Ta2Nb2AsP3 (No. 25) by PBEsol → atomic volume 15.9 A^3/atom
Hf3Si2 (No. 127), +1% biaxial strain in the (001) plane by MS-PBEl → atomic volume 18.0 A^3/atom
Sc2BiTe (No. 12) by rev-vdW-DF2 → atomic volume 26.4 A^3/atom
ZnSiSb2 (No. 122) by r²SCAN → atomic volume 27.5 A^3/atom